Simulation summary

trigonal RbLiHgF6 in P312, (11-20) slab, 10.8 Å thick layer
functional: MS0
ionization potential: 7.98 eV

orthorhombic CsCNSe in Pnma, (100) slab, 8.1 Å thick layer
functional: DFT (PBEsol)
ionization potential: 5.34 eV

Ta4Mo3 in C2/m
functional: DFT-LDA
density of states within about 0.2 eV of the Fermi level: 0.695 states/eV per atom

hexagonal La3CrAlS7 in P63, neutral S-site vacancy (site 2 of 3), vs. pure elements, 24 atoms/cell
functional: r2SCAN+rVV10
formation energy: 3.89 eV